DFT results

PET-OMAD-S (machine-learned potential) predicts that MgHg2ZnS4 (P3m1) has an elastic constant C44 of 15.03 GPa, a Poisson's ratio (Hill average) of 0.370, a longitudinal speed of sound in a polycrystal of 3.875 km/s, a transverse speed of sound in a polycrystal of 1.758 km/s and an elastic Debye temperature of 207.4 K.
GFN1-xTB (tight binding) predicts that Al4NAs2P (P3m1) has an elastic constant C44 of 20.22 GPa, a Poisson's ratio (Hill average) of 0.334, a Vickers hardness (empirical estimate) of 4.083 GPa, a longitudinal speed of sound in a polycrystal of 5.764 km/s, a transverse speed of sound in a polycrystal of 2.880 km/s and an elastic Debye temperature of 358.8 K.